Simulation summary

r2SCAN+rVV10 predicts that tetragonal LaRu<sub>2</sub>Si<sub>2</sub> (001) (I4/mmm, tetragonal) has a surface energy σ of 1.60 J/m2.